Calculated properties

- Cs2Ba3Cu2Sb2S10 [C2/m]: r²SCAN+rVV10 electron mass (along b) 0.91 m_e, electron mass (at 18° from [101]) 1.9 m_e, electron mass (at 15° from [10−1]) 5.8 m_e
- BaY2ZnO5 [Pnma]: r²SCAN electron mass (along b) 0.84 m_e, electron mass (along c) 0.99 m_e, electron mass (along a) 4.0 m_e
- CuHg2GaS4 [I-4]: r²SCAN electron mass (in the ab plane) 0.056 m_e, electron mass (along c) 0.070 m_e
- AcCuIO6 [C2]: r²SCAN electron mass (at 9° from the normal to the bc plane) 3.0 m_e, electron mass (at 9° from c) 14 m_e, electron mass (along b) 24 m_e
- C7H4FO5PZn2 [P2_1/c]: r²SCAN+rVV10 electron mass (along a) 4.5 m_e, electron mass (along b) 21 m_e
- Rb2Pb2Ge2O7 [P-3m1]: r²SCAN electron mass (in the ab plane) 0.49 m_e, electron mass (along c) 1.3 m_e
- LiTl2CuS2 [Ibam]: r²SCAN+rVV10 electron mass (along a) 0.19 m_e, electron mass (along b) 0.38 m_e, electron mass (along c) 0.66 m_e
- K2SnCl4 [Cmmm]: r²SCAN+rVV10 electron mass (along c) 0.36 m_e, electron mass (along a) 3.7 m_e, electron mass (along b) 8.3 m_e
- CaNpO2Br [P21/m]: r²SCAN electron mass (at 4° from the normal to the ab plane) 0.39 m_e, electron mass (along b) 0.41 m_e, electron mass (at 4° from a) 0.84 m_e
- La4O4S3 [Amm2]: r²SCAN electron mass (along a) 0.21 m_e, electron mass (along b) 1.8 m_e, electron mass (along c) 2.9 m_e
- CeYAl2O6 [Imm2]: r²SCAN+U electron mass (along b) 10 m_e, electron mass (along c) 13 m_e, electron mass (along a) 14 m_e
- Sr2NH [R-3m]: r²SCAN electron mass (in the ab plane) 0.68 m_e, electron mass (along c) 0.83 m_e
- Li2UI6 [P-31c]: r²SCAN+rVV10 electron mass (in the ab plane) 19 m_e
- Ag2HgSiTe2Se2 [C2]: r²SCAN+rVV10 electron mass (at 12° from the normal to the ab plane) 0.13 m_e, electron mass (along b) 0.16 m_e, electron mass (at 12° from a) 0.18 m_e
- AgAuF5 [C2/c]: r²SCAN+rVV10 electron mass (along c) 0.94 m_e, electron mass (along b) 15 m_e, electron mass (normal to the bc plane) 21 m_e
- Rb4RuO4 [I4/m]: r²SCAN electron mass (in the ab plane) 27 m_e
- InSn2Br5 [I4/mcm]: r²SCAN+rVV10 electron mass (in the ab plane) 0.31 m_e
- MgH4S2Cl2 [C2/m]: r²SCAN+rVV10 electron mass (along b) 0.36 m_e, electron mass (at 28° from the normal to the ab plane) 0.39 m_e, electron mass (at 3° from [10−1]) 0.47 m_e
- BaEuCu2Te2F2 [P4mm]: r²SCAN electron mass (in the ab plane) 0.27 m_e, electron mass (along c) 1.5 m_e
- CsRb2PdCl5 [P4/mbm]: r²SCAN+rVV10 electron mass (in the ab plane) 48 m_e, electron mass (along c) 2.7 m_e
- Ra3SrS4 [Cmmm]: r²SCAN+rVV10 electron mass (along b) 0.42 m_e, electron mass (along c) 0.53 m_e, electron mass (along a) 0.53 m_e
- CsCaRhF6 [Imma]: r²SCAN electron mass (along a) 0.67 m_e, electron mass (along c) 16 m_e, electron mass (along b) 29 m_e
- ErSeI [Pmmn]: r²SCAN+rVV10 electron mass (along a) 0.40 m_e, electron mass (along c) 1.2 m_e, electron mass (along b) 1.4 m_e
- ordered Ba0.5Sr0.5HCl [P4mm]: r²SCAN electron mass (in the ab plane) 0.50 m_e, electron mass (along c) 0.83 m_e
- Tl3BiSc2S6 [C2/m]: r²SCAN electron mass (along b) 0.27 m_e, electron mass (at 11° from [101]) 0.33 m_e, electron mass (at 3° from [10−1]) 0.41 m_e
- Zr2NiRuBi2 [I-42d]: r²SCAN electron mass (in the ab plane) 0.61 m_e, electron mass (along c) 1.2 m_e
- NdTbBr5 [P2_1/m]: r²SCAN+rVV10 electron mass (along b) 0.86 m_e, electron mass (at 3° from a) 2.4 m_e, electron mass (at 3° from the normal to the ab plane) 8.2 m_e
- BaSr2CoO5 [I4/mcm]: r²SCAN+U electron mass (in the ab plane) 8.7 m_e
- C5H4Cl2N2O [Pna21]: r²SCAN+rVV10 electron mass (along a) 10 m_e, electron mass (along c) 13 m_e, electron mass (along b) 20 m_e
- C3H9N9O2 [P21]: r²SCAN+rVV10 electron mass (at 10° from c) 9.1 m_e, electron mass (along b) 16 m_e, electron mass (at 10° from the normal to the bc plane) 23 m_e
- RbSnH3 [Pnma]: r²SCAN electron mass (along c) 0.65 m_e, electron mass (along b) 0.75 m_e, electron mass (along a) 1.2 m_e
- Gd3BiSn4O14 [R-3m]: r²SCAN electron mass (in the ab plane) 0.66 m_e, electron mass (along c) 0.42 m_e